r2SCAN gives LiHgSi3B3O12 (P-1, No. 2) a shear modulus of 53 GPa and an elastic modulus (E) of 133 GPa. r2SCAN gives Ba7Si21N32 (Pm) a shear modulus of 109 GPa and an elastic modulus (E) of 270 GPa. r²SCAN+U gives Ti5W7O20(PO4)8 (P-1, No. 2) a shear modulus of 61 GPa and an elastic modulus (E) of 134 GPa. r²SCAN+rVV10 predicts that CsAlTe2 (C2/c, No. 15) has a shear modulus of 6 GPa and an elastic modulus (E) of 17 GPa. r2SCAN predicts that TaIrSi (F-43m, No. 216) has a shear modulus of 95 GPa and an elastic modulus (E) of 250 GPa. r2SCAN gives Zn2Sn3Ta2O13 (P-1, No. 2) a shear modulus of 77 GPa and an elastic modulus (E) of 203 GPa. r2SCAN predicts that La2PdGa (Amm2, No. 38) has a shear modulus of 7 GPa and an elastic modulus (E) of 21 GPa. r2SCAN gives KGaAl2Te4 (C2/c, No. 15) a shear modulus of 9 GPa and an elastic modulus (E) of 22 GPa. r2SCAN gives Sc4Zr2Cu8Be12Zn3 (C2/m, No. 12) a shear modulus of 90 GPa and an elastic modulus (E) of 216 GPa. r²SCAN+rVV10 predicts that Mg3In6Te8 (P-3m1, No. 164) has a shear modulus of 18 GPa and an elastic modulus (E) of 45 GPa. r2SCAN gives CaSb2O6 (P63/mcm, No. 193) a shear modulus of 45 GPa and an elastic modulus (E) of 119 GPa. r²SCAN+rVV10 predicts that K2NaZn4InF12 (Imm2) has a shear modulus of 34 GPa and an elastic modulus (E) of 90 GPa. r2SCAN predicts that HgW4S8 (Amm2, No. 38) has a shear modulus of 18 GPa and an elastic modulus (E) of 44 GPa. r²SCAN+rVV10 gives Ba2Pr2Bi3 (R-3m) a shear modulus of 12 GPa and an elastic modulus (E) of 30 GPa. r2SCAN predicts that Mo4FeCo3Si4 (Pm, No. 6) has a shear modulus of 155 GPa and an elastic modulus (E) of 387 GPa. r²SCAN+rVV10 predicts that Zr2Al2SiTe (Cmcm, No. 63) has a shear modulus of 62 GPa and an elastic modulus (E) of 153 GPa.